RPBE//rev-vdW-DF2 predicts that MoCl4* + H* → MoCl3* + HCl* on Mo(321) predosed to 10.8 H per nm² (supercell area of 1.11 nm²) (remark: the layer rearranges into a higher form than its reference, and a lower one may exist; only an estimate, as no saddle converged; the clean surface's value is doubtful) has a coverage-induced shift of the transition-state energy from its clean-surface value, both relative to the gas phase of 0.94 eV.

optB88-vdW//rev-vdW-DF2 predicts that the decomposition of *CH3OH to *CH3 and *OH on C2H5-modified Ru(0001) (C2H5 coverage 5.9 nm⁻²) (supercell area of 1.02 nm²) (remark: the same calculation in rev-vdW-DF2 missed its lab check on clean surfaces' barriers; the program warned about an electronic state; a lower path, on which other bonds change too, may exist; it binds differently on the clean surface) has a coverage-induced shift of the transition-state energy from its clean-surface value, both relative to the gas phase of 0.86 eV.